Computed values

DFT-PBEsol run on KZrO3 in C2/m, #12 finished: electron effective mass = 0.99 m_e
DFT-PBEsol run on Nb3Cr5N4 in P4mm, #99 (remark: doubtful) finished: density of electronic states g(E) within roughly 0.4 eV on either side of the Fermi level = 0.431 states/eV per atom, near-E_F spin polarization = 5.42 %, largest on-site spin moment = 1.954 μ_B
DFT-HSE06 run on K2NiF4-type dibarium stannate finished: theoretical widest DOS gap near the Fermi level E_F = 4.447 eV, theoretical occupied-unoccupied gap = 4.447 eV
DFT (LDA) run on La2CuZn4Al3 in P-4m2, #115, neutral point defect La_{Zn} (site 3 of 3), 30-atom cell finished: density of electronic states g(E) within roughly 0.4 eV on either side of the Fermi level = 0.450 states/eV per atom